Calculated properties

Q: What does PBEsol give for tetragonal AgAlO2 [I-42d, no. 122]?
A: The theoretical smallest direct gap is 0.778 eV.

Task: estimate the r2SCAN result for orthorhombic HfO4Sn [Cmmm, no. 65] ((100)-plane biaxial strain: -1.5%).
Answer: theoretical smallest direct gap 3.206 eV

Task: estimate the r2SCAN result for triclinic Ag2AlInS2Se2 [P1, no. 1].
Answer: theoretical smallest direct gap 1.308 eV

Task: estimate the r2SCAN0 result for rhombohedral CaO6Sc2Zr [R3, no. 146].
Answer: theoretical smallest direct gap 7.340 eV

Task: estimate the HSE06 result for monoclinic BaSc2SrTe6 [Cm, no. 8].
Answer: theoretical smallest direct gap 1.891 eV

Task: estimate the ωB97X result for CdI2-type SiS2 [P-3m1] (+1% uniaxial strain along [11-20]).
Answer: theoretical smallest direct gap 7.540 eV

Task: estimate the HSE06 result for trigonal Al2AsInP2 [P3m1, no. 156] ((10-10)-plane biaxial strain: +3%).
Answer: theoretical smallest direct gap 1.347 eV

Task: estimate the r2SCAN result for rhombohedral CdGaSSb [R3m, no. 160] ((11-20)-plane biaxial strain: -1.6%).
Answer: theoretical smallest direct gap 0.516 eV

Task: estimate the LDA result for SrCaSn [F-43m].
Answer: theoretical smallest direct gap 0.501 eV

Task: estimate the BEEF-vdW result for orthorhombic F3P [Ama2, no. 40].
Answer: theoretical smallest direct gap 5.986 eV

Q: What does LDA give for cubic NbO6ScSr2 [Fm-3m, no. 225] (lattice parameters set to Ba2ScNbO6 values)?
A: The theoretical smallest direct gap is 2.584 eV.

Task: estimate the r2SCAN+D3(BJ) result for rhombohedral BrIPb [R-3m, no. 166] (external pressure of 1 GPa).
Answer: theoretical smallest direct gap 2.365 eV

Q: What does HSE06 give for La3NOS2 [C2/m]?
A: The theoretical smallest direct gap is 2.925 eV.

Q: What does mTASK give for CrVO4-type InPO4 [Cmcm]?
A: The theoretical smallest direct gap is 4.856 eV.

Q: What does B1WC give for cubic GaNiTa [F-43m, no. 216] ((001)-plane biaxial strain: +2%)?
A: The theoretical smallest direct gap is 0.595 eV, the energy relative to the unstrained structure is 12.00 meV atom⁻¹ and the average in-plane normal stress (+ tensile, − compressive) is 6.572 GPa.

Q: What does HSE06 give for orthorhombic GeSi4Sn3 [Cmm2, no. 35] ((001)-plane biaxial strain: +3%) (remark: doubtful)?
A: The theoretical smallest direct gap is 0.265 eV.